compound; system; theory; result
gaseous TiCl4(OMe2); name: tetrachloro(dimethyl ether)titanium; ωB97X-D3(BJ); largest ∠Cl–Ti–O 177 degrees
gaseous TiCl3(acac)⁺; doublet, cation of: (acetylacetonato)trichlorotitanium; ωB97X-D3(BJ); "largest ∠Cl–Ti–O 165 degrees; angle subtended at Ti by two O atoms 77 degrees"
gaseous TiCl3(OiPr)⁻; doublet, anion of: trichloro(isopropoxo)titanium; ωB97X-D3(BJ); largest ∠Cl–Ti–O 118 degrees